Computed values

Calculations on a Ga atom (bonded to 4 O; 3.45 Å from the defect) at an O vacancy holding two H (charge +2; as one H on metal and a hydroxyl; the missing O was bonded to 1 Ga and 3 Zn; nearest metals Ga at 1.7 Å, Zn at 2.1 Å, Zn at 2.3 Å, Zn at 2.9 Å and Ga at 3.4 Å) in amorphous Ga-Zn oxide (Ga:Zn = 1:2) with LAK on r2SCAN geometries (remark: such values missed their lab check; a learned potential made the glass) yield a NQCC C_Q for Ga-71 of 16.0 MHz.
With PBEsol, we obtain for randomly distributed substitutional F on Si sites in NiSi (nickel monosilicide) (#62) (3.1 defects per 100 lattice sites, i.e. 6% of the Si sublattice) (remark: a cell changed shape, which a film might not allow) a g(EF), electronic density of states per atom at the Fermi level of 0.29 states/(eV atom).
With HSE06, we obtain for a substitutional Cd impurity at the As site (Cd(As)) in monoclinic diarsenic triselenide (#14) (site 4e (3 × Se, mean bond length 2.42 Å)) (remark: a charge may not be stable; not checked against measurements) a max. stable charge state q of 3 e.
With PBE0-D3(BJ)/SMD//B3LYP-D4, we obtain for Ge cluster model GeH2(GeH3)-GeH3 undergoing Ge-Ge oxidation by peroxyacetic acid in water (3 additional explicit water molecules, 1 M etchant, single-step oxidation) (remark: this method missed its lab check; ωB97M-V's barriers for Ge and SiGe are far above those from measured etch rates) a log₁₀(k_TST/s⁻¹) per bond (25 °C, [etchant] = 1 M) of -9.0.
Calculations on an O atom (bonded to C and Al; accepting an H bond from N) of intact adsorbed AlMe2(OiPr) on (0001) surface of β-Si3N4 with 6.0 F/nm² and 6.0 NH/nm² (coverage = 0.67/nm2) with r2SCAN ΔSCF on r2SCAN+rVV10 geometries (remark: not checked against measurements; at best metastable, as a reacted form is lower) yield a BE(O 1s) − BE(O 1s of O bonded to C and Al in AlMe2(OiPr) gas) of -1.00 eV, an initial-state part of the O 1s shift (relative to O bonded to C and Al in gaseous AlMe2(OiPr)) of -0.10 eV and a final-state (screening) part of the O 1s shift (relative to O bonded to C and Al in gaseous AlMe2(OiPr)) of -0.90 eV.
With optB86b-vdW on r2SCAN geometries, we obtain for K diffusing by the vacancy mechanism in NiAl (nickel monoaluminide) (#221) (replacing aluminum, with an aluminum-site vacancy as its partner) (remark: not checked against measurements; activation energies built on it missed their lab check) a migration energy for three-dimensional diffusion of 2.32 eV and a maximum saddle-point energy of the dopant-moving jumps, with the lowest dopant–vacancy pair as zero of 2.32 eV.
With rev-vdW-DF2, we obtain for the band of the antisymmetric C-H stretch of CH3 bonded to C (3 modes per cell) at the reacting site after the step AlMe2(OiPr) → AlMe(OiPr)* + Me* on clean Ru(0001) surface (lateral cell size 1.0 nm²) (remark: the product may have lower forms) a mean bond distance of the stretching bonds of 1.102 Å.
With r²SCAN, we obtain for a Zn atom (bonded to 4 O; 3.62 Å from the defect) at an O vacancy (charge +2; the missing O was bonded to 4 Zn; nearest metals Zn at 1.7 Å, Zn at 2.4 Å, Zn at 2.7 Å, Zn at 2.9 Å and In at 3.1 Å) in a-In-Zn-O (cation ratio In:Zn = 1:5) (remark: not checked against measurements; a learned potential made the glass; includes a lasting rearrangement of the glass; without the cell's charged background, about 0.2 eV higher per unit of positive charge; with the core hole its sign may differ) an initial-state Zn 1s core-level binding energy shift relative to the Zn average in the defect-free film of 0.39 eV and an initial-state Zn 1s core-level shift (CLS) from the same atom's binding energy in the pristine structure of 0.52 eV.
With HSE06, we obtain for a substitutional Be impurity at the C site (Be(C)) in 4H-carborundum (4H polytype, charge +3, spin 1/2, on the quasi-cubic site of C, about C1 symmetry, nucleus: Si with 3 C at 1.82 to 1.89 Å and 1 Be at 2.24 Å, 3.4 Å from the atom with the most spin) (remark: the isotropic part lacks core polarization) a weakest principal silicon-29 hyperfine coupling of -78.5 MHz, a ²⁹Si principal hyperfine coupling constant (intermediate in magnitude) of -80.4 MHz and a ²⁹Si A-tensor eigenvalue of greatest magnitude of -156 MHz.
Calculations on the Ru_Mo-N_i pair in Mo (molybdenum) (#229) (supercell with 108 lattice sites) with r²SCAN yield a Ru–N separation in the most stable configuration found of 1.93 Å.
Calculations on zirconium-doped Zn2SnO4 (P4122) with Zr substituting on 6.25% of Sn sites (7.7×10²⁰ cm⁻³) (periodic charge-neutral doping, pristine r2SCAN lattice constants, SOC not included) with LAK on r2SCAN geometries (remark: not checked against measurements) yield a ΔEV on doping (host-core aligned) of -0.005 eV, a spectral weight PKm(k) of the valence band edge state of 99 %, a percentage contribution of zirconium to the valence band maximum (VBM) of 0.1 %, a CBM shift upon doping, with host-core alignment of 0.082 eV, a spectral weight retained by the conduction band edge of 97 % and a Zr character of the CBM of 0.3 %.
With r2SCAN molecular dynamics, we obtain for one impact of a neutral 50 eV Ar atom on F-exchanged α-quartz SiO2(0001) (9.7 geminal silanols per nm², 9.7 OH→F exchanges per nm²) (normal incidence, aim point 0.1 Å from the highest-lying Si, line–atom distances 0.91 Å (F, 1.3 Å above top) and 0.10 Å (Si, at top), 0 K slab) (remark: one trajectory, not a mean) a final Ek(remaining atoms) at t = 367 fs of 9.78 eV, a change in potential energy ΔU at the end of the trajectory, t = 367 fs of 18.31 eV and a cumulative energy removed by heat-bath damping at the end of the run (t = 367 fs) of 21.49 eV.
With r2SCAN-D4/SMD//B3LYP-D4, we obtain for the reaction in water of the H2F3⁻ anion with the silicon nitride model compound Si(NHSiH3)2(NH2)-NH2 to break the Si–N bond (with 3 extra explicit solvent waters and 1 molar etchant, a second alternative (associative) to the lowest-lying pathway found) (remark: this method missed its lab check; ωB97M-V's Si-N barriers are far below those from measured etch rates) a free energy of activation ΔG_act (25 °C, max. rise from reactants or any prior minimum) of 36.6 kJ mol⁻¹.
With transition-state theory with Eckart tunneling on r2SCAN-D4//ωB97X-D3(BJ), we obtain for the gas-phase oxidative addition CuCp + SiH2Cl2 → Cu(SiH2Cl)CpCl (remark: the same calculation in ωB97M-V missed its lab check on rates; overstated, as the saddle lies below the reactants; may be far slower at low pressure) a log₁₀[k∞(100 °C)/(cm³ molec⁻¹ s⁻¹)] of -9.5, a log₁₀[k∞(200 °C)/(cm³ molec⁻¹ s⁻¹)] of -9.5, a log₁₀[k∞(300 °C)/(cm³ molec⁻¹ s⁻¹)] of -9.4 and a log₁₀[k∞(400 °C)/(cm³ molec⁻¹ s⁻¹)] of -9.4.
With r2SCAN with half a core hole, we obtain for an O atom (of a hydroxyl; neighbours Zn at 1.98 Å (which has 4 O), Zn at 2.07 Å (5 O), Zn at 2.40 Å (5 O); H at 0.977 Å; 0.98 Å from the defect) at interstitial H (charge +1; as a hydroxyl; nearest metals Zn at 2.4 Å, Zn at 2.5 Å, Zn at 2.6 Å, Zn at 2.8 Å and Zn at 2.8 Å) in a-Ga-Zn-O (cation ratio Ga:Zn = 1:5) (remark: such values missed their lab check; a learned potential made the glass) a defect-induced shift of the same atom's O K-edge onset of 1.77 eV and a shift of the intensity-weighted mean energy of the O K-edge absorption vs. the same atom with the defect absent of 1.15 eV.
With ωB97M-V//r2SCAN+rVV10, we obtain for CF2 on NH2/H-terminated GaN(10-10), one NH2 per top Ga and one H per top N (coverage 1.01 per nm², reacted: CH2NF2 (with NH2 from the surface, on Ga)) (remark: not checked against measurements; other products may be lower) an adsorption energy of the reacted state relative to the gas-phase molecule (negative if exothermic) of -2.11 eV.
With r2SCAN + Kubo-Greenwood on PBEsol geometries, we obtain for a random distribution of zirconium vacancies in Zr-Al compound Zr4Al3 (#191) (6.2 defects per 100 total sites or 11% of Zr sites, initial moments parallel, no phonons, isotropic average, spin-up and spin-down conductivities summed) (remark: spin mixing could raise it; some moments ended antiparallel, which may not be the lowest order; many defects may have changed form on relaxing; this functional tends to overestimate metals' moments; relaxed without spin) a ρ_res of 155 uOhm cm and a concentration-normalised residual resistivity of the defects of 25 μΩ cm per % of sites.
Calculations on a substitutional Pd impurity at the Cd site (Pd(Cd)) in ordered Mg0.75Cd0.25Te (#215) (ordered alloy) with HSE06 yield a PL FWHM (300 K, electron capture, initial charge 0) of 0.27 eV.
Calculations on the aqueous cleavage of the Si-O bond of Si(OH)2F-OH by F⁻ with NH4⁺ (associative route in 1 M pre-associated etchant with 3 extra explicit solvent waters) with DLPNO-CCSD(T)/CBS//B3LYP-D4 plus ωB97M-V/SMD solvation (remark: this method missed its lab check) yield a reactant-complex free energy at 25 °C, referenced to the free reactants of 7.0 kJ mol⁻¹, a free energy of the Si–F bond-forming transition state TS1 relative to the isolated reactants at 25 °C of 26.7 kJ mol⁻¹, a ΔG for forming the first intermediate, an adduct, from the separate reactants at 25 °C of -1.6 kJ mol⁻¹, a Gibbs free energy of TS3 (Si-O bond cleavage and H transfer) relative to the separated reactants at 25 °C of 49.1 kJ mol⁻¹ and a ΔGPC relative to isolated reactants (T = 25 °C) of 12.8 kJ mol⁻¹.
Calculations on one B atom on free-standing pristine monolayer 1H-MoS2 with rev-vdW-DF2 on r2SCAN+rVV10 geometries (remark: barely checked against measurements) yield an E(host) + E(free atom) − E(host + atom) at the lowest-energy site of 2.68 eV.
With r²SCAN, we obtain for W substituting for Ti at the coincidence interface of C54 TiSi2(001) with Ta-terminated WC-type TaN(0001) (substituting on the most open Ti site, one solute atom per 1.38 nm², matched at 7:19 surface cells, rotated by 4.2°, TaN strained by -1.2% and -1.8%, with a the shortest axis and c the longest) (remark: not checked against measurements; an idealized interface, with no sites tried inside the TaN; the host has moments that may be an artifact) an E_seg vs. substitutional solute in bulk TiSi2 (E_seg < 0: segregation favored) of 0.10 eV.
With RPBE//rev-vdW-DF2, we obtain for the reaction MoBr4* + Si* → MoBr3* + SiBr* on Si-terminated tetragonal MoSi2(112) precovered with 16.9 Si per nm² (simulation cell of 1.24 nm² in the surface plane) (remark: the surface itself rearranges; the layer rearranges into a lower form than its reference; an adsorbed state may be short-lived; the layer has a lower arrangement that the search missed) a transition-state energy relative to the separately adsorbed reactants of 0.06 eV.
With PBEsol, we obtain for the band of the O-H stretch of hydrogen-bonded OH bonded to two Hf (the 3rd highest in wavenumber of 3 such; one mode per cell) at the reacting site after the step O-H* + TaCl5 → O-TaCl4* + HCl on hydroxylated monoclinic HfO2(-111), with 2.3 terminal OH and 2.3 bridging OH per nm² (1.3 nm² cell) (remark: such values missed their lab check in r2SCAN+rVV10; the product may have lower forms) a harmonic frequency of 2584 cm⁻¹.
With r2SCAN on HSE06 geometries, we obtain for a substitutional vanadium impurity at the Hf site in zircon-type hafnium(IV) silicate (charge -2, spin 3/2, about C2v symmetry, nucleus: O with 1 Si at 1.59 Å and 1 Hf at 2.00 Å, 2.74 Å from the atom with the most spin, mean of 2 alike) a ¹⁷O NQCC of -3.47 MHz and an integrated spin magnetization in the atom's Voronoi volume of 0.022 electrons.
Calculations on a substitutional Au impurity at the Mo site (Au(Mo)) in MoP (molybdenum monophosphide) (#187) (chemical-potential range limited by precipitation of the pure elements or by vacancies forming spontaneously, without other compounds as competing phases) with RPBE on r2SCAN geometries (remark: not checked against measurements) yield an Au impurity formation energy in the Mo-rich limit, referenced to bulk Au of 3.46 eV and an Au impurity formation energy in the P-rich limit, referenced to bulk Au of 2.21 eV.
Calculations on the ligand transfer F* + AlCl2(CH3) → Cl* + AlFCl(CH3), which hands Cl to a top Zr atom (originally bonded to 6 F) on beta-ZrF4 (-111) (lateral cell area of 1.80 nm²) with r2SCAN+rVV10 (remark: not checked against measurements) yield an energy of adsorption before the reaction step (negative if bound) of -1.70 eV, a net reaction energy including product desorption, relative to the separated reactants of 0.03 eV, an energy change from the separated reactants to the products as adsorbed, desorption not included of -1.43 eV and a desorption energy (E_des) of the gas-phase product of 1.46 eV.
With LAK on r2SCAN geometries, we obtain for an In atom (bonded to 6 O; 2.54 Å from the defect) at interstitial H (charge +1; as a hydroxyl; nearest metals In at 2.5 Å, In at 2.5 Å, In at 2.6 Å, In at 2.9 Å and Ga at 3.0 Å) in amorphous In-Ga oxide (In:Ga = 2:1) (remark: such values missed their lab check, which had only other elements; a learned potential made the glass) a nuclear quadrupole interaction constant C_Q(¹¹⁵In) of -158 MHz.
With r2SCAN on HSE06 geometries, we obtain for a substitutional Ga impurity at the Al site complexed with a substitutional Y impurity at the Al site (Ga(Al)–Y(Al)) in alpha-aluminum(III) oxide (charge +1, spin 1/2, about C1 symmetry, nucleus: O with 2 Al at 1.86 to 1.94 Å, 1 Ga at 1.94 Å and 1 Y at 2.13 Å, 2.32 Å from the atom with the most spin) a ¹⁷O NQCC of 2.42 MHz and an integrated spin magnetization in the atom's Voronoi volume of 0.144 electrons.
Calculations on a substitutional C impurity at the O site complexed with a substitutional Ti impurity at the Zr site (C(O)–Ti(Zr)) in monoclinic zirconium(IV) oxide (charge -2, on the O site with 4 Zr at 2.15 to 2.27 Å, atom: Ti with 1 C at 1.90 Å and 6 O at 1.98 to 2.56 Å, part of the defect) with r²SCAN yield a QTAIM atomic charge of Ti in the ground state of 2.10 e.
Calculations on a free-standing (001) nanofilm (thickness 1.75 nm) of Ni2Si (dinickel silicide) (#62) (30 atomic planes, both surfaces ending in Ni 0.64 Å above the adjacent Si plane as cut) with RPBE on rescaled r2SCAN geometries (remark: not checked against measurements) yield an energy per atom relative to the bulk crystal at 0 K of 0.138 eV/atom and an excess energy normalized by the nominal surface area at 0 K of 1.75 J m⁻².
Calculations on tetragonal P42/nmc Hf0.5Zr0.5O2 with Sr and W substituting 6.25% and 6.25% of the cations, respectively (fully relaxed, single Hf14Zr14Sr2W2O64 SQS) with PBEsol (remark: not checked against measurements; the tetragonal cell is distorted, and is tetragonal only on average) yield a mean optical dielectric constant of 5.35.
With TASK, we obtain for a •N≡Si2Ga dangling bond with an added F, near the interface of Si3N4 on polar-face Al0.25Ga0.75N (1.1 Å inside a-Si3N4, from interface 1, the metal face (0001) of Al0.25Ga0.75N against Si3N4) (remark: one site in one model; a lower structure may be missing; the passivant doesn't stay bonded at the defect; the defect moves or rebonds away from this site; the same calculation in HSE06 missed its lab check) a -1/-2 trap level above the Al0.25Ga0.75N valence band edge of 2.01 eV.